Relaxed structures from a DFT study of W on Hf's site next to Y on Hf's site in HfZrO4 (Pc); polar orthorhombic phase, Hf and Zr in alternate (001) planes

They can include metastable forms, forms that only their symmetry keeps from distorting, and reference structures, such as a clean host or a free molecule. Many lattices were held, and may come from another functional. Learned potentials proposed many of the starting structures, and made any amorphous part.

A supercell with the defect (22 Hf, 96 O, 1 W, 1 Y and 24 Zr atoms, net moment 1 μB), relaxed in HSE06:
144
Lattice="-5.2731 -10.1022 5.0861 -5.25 5.0511 -10.1482 5.2808 -5.0511 -10.1641" pbc="T T T"
Zr -0.136 -1.194 -17.762
O -1.46 -4.963 -16.454
O -1.386 0.178 -16.463
O -0.722 -2.231 -15.969
W -2.394 -6.237 -15.222
Hf 0.22 -3.858 -15.214
Hf -2.435 -1.173 -15.218
O -3.757 -5.289 -13.991
O -1.188 -4.862 -13.984
O -3.812 -0.184 -13.957
O -1.18 0.18 -13.955
O -1.955 -7.17 -13.557
O -4.542 -2.905 -13.417
O 0.713 -2.871 -13.433
O -1.913 -2.178 -13.425
O -4.502 -7.915 -13.245
Zr -2.786 -8.928 -12.658
Zr -5.414 -6.242 -12.657
Zr -0.121 -6.216 -12.694
Zr -2.765 -3.869 -12.691
Zr 2.499 -3.862 -12.681
Zr -0.138 -1.174 -12.682
Zr -2.776 1.192 -12.671
O 3.8 -4.942 -11.454
O -4.031 -10.285 -11.392
O -1.397 -9.929 -11.408
O -4.029 -5.231 -11.414
O 1.203 -5.227 -11.413
O -1.403 -4.874 -11.422
O -4.031 -0.184 -11.403
O -1.393 0.187 -11.407
O -0.735 -7.27 -10.937
O -3.341 -2.857 -10.872
O 1.918 -2.852 -10.881
O -5.971 -2.201 -10.876
O -0.712 -2.195 -10.88
O -3.336 2.188 -10.852
O -3.317 -7.926 -10.81
O -5.978 -7.24 -10.843
Hf 0.186 -8.931 -10.162
Hf -2.441 -11.276 -10.146
Hf -5.075 -8.924 -10.138
Hf -2.439 -6.224 -10.143
Hf 2.813 -6.244 -10.142
Hf -5.073 -3.876 -10.147
Hf 0.189 -3.866 -10.148
Hf -2.438 -1.176 -10.148
Hf -5.071 1.175 -10.132
O -3.826 -10.285 -8.877
O -1.193 -9.922 -8.898
O -3.823 -5.229 -8.89
O 1.417 -5.245 -8.892
O -6.456 -4.872 -8.878
O -1.192 -4.87 -8.892
O -3.816 -0.193 -8.878
O -6.438 0.171 -8.851
O -1.181 0.176 -8.891
O 4 -4.945 -8.836
O -1.921 -12.292 -8.379
O 0.702 -7.927 -8.355
O 3.348 -7.283 -8.366
O 0.721 -2.871 -8.354
O -7.157 -2.195 -8.363
O -1.918 -2.184 -8.355
O -4.563 -7.919 -8.331
O -7.193 -7.221 -8.325
O -1.913 -7.219 -8.346
O -4.557 -2.879 -8.338
O -4.552 2.168 -8.337
Zr -0.155 -11.287 -7.614
Zr -2.782 -8.906 -7.616
Zr 2.468 -8.922 -7.608
Zr -5.411 -6.234 -7.595
Zr -0.147 -6.233 -7.602
Zr -8.03 -3.881 -7.63
Zr -2.777 -3.867 -7.608
Zr 2.487 -3.887 -7.622
Zr -5.399 -1.195 -7.604
Zr -0.143 -1.184 -7.614
Zr -2.78 1.188 -7.61
O -9.218 -5.249 -6.36
O -4.032 -10.275 -6.326
O 1.254 -10.301 -6.309
O -1.395 -9.839 -6.343
O -4.028 -5.228 -6.329
O 1.23 -5.228 -6.332
O -1.405 -4.861 -6.33
O -6.642 -4.821 -6.316
O -4.062 -0.162 -6.326
O -1.415 0.176 -6.335
O -0.782 -12.188 -5.887
O -8.537 -2.659 -5.862
O -3.353 -7.893 -5.797
O 1.908 -7.899 -5.808
O -5.983 -7.229 -5.785
O -0.702 -7.23 -5.777
O 1.916 -2.853 -5.804
O -3.379 -2.831 -5.81
O -0.724 -2.203 -5.804
O -3.352 2.202 -5.796
O -6 -2.14 -5.722
Hf -2.441 -11.252 -5.089
Hf -5.079 -8.912 -5.061
Hf 0.19 -8.929 -5.082
Hf -7.721 -6.208 -5.065
Hf -2.441 -6.228 -5.067
Hf -5.075 -3.882 -5.058
Hf 0.187 -3.869 -5.066
Hf -2.44 -1.178 -5.065
Y 0.135 -13.938 -5.042
O -3.824 -10.271 -3.802
O -1.181 -9.931 -3.813
O -3.828 -5.214 -3.813
O -6.463 -4.855 -3.795
O -1.188 -4.877 -3.804
O -3.819 -0.177 -3.801
O -1.184 0.174 -3.813
O -9.059 -5.269 -3.742
O -1.896 -12.319 -3.316
O -4.552 -7.912 -3.271
O -7.181 -7.241 -3.267
O -1.924 -7.23 -3.268
O -4.579 -2.863 -3.262
O 0.706 -2.866 -3.271
O -1.925 -2.195 -3.287
Zr -2.788 -8.915 -2.525
Zr -5.429 -6.239 -2.525
Zr -0.15 -6.246 -2.531
Zr -2.783 -3.866 -2.524
Zr -0.146 -1.174 -2.513
O -4.054 -10.28 -1.257
O -4.051 -5.235 -1.253
O -1.421 -9.922 -1.248
O -1.414 -4.873 -1.244
O -3.356 -7.903 -0.717
O -5.992 -7.252 -0.722
O -3.37 -2.857 -0.725
O -0.717 -2.204 -0.713
Hf -2.464 -11.285 0.014
Hf -5.092 -8.924 0.011
Hf -2.451 -6.234 0.016
O -3.836 -10.274 1.25
O -3.827 -5.223 1.267
O -4.558 -7.921 1.806
